First-principles data

Formula  Space group  Case  Method  Result
(20-1)-oriented Be2Ge2As3P surface  C2  -  r2SCAN+rVV10  surface energy per unit area 1.17 J m⁻²
Ag2GaBS4  I-4  temperature: 600, bands: hse06, carriers: electrons, doping: 19  strained cells' levels (r2SCAN, without spin-orbit coupling)  CBM deformation potential E_def 6.9 eV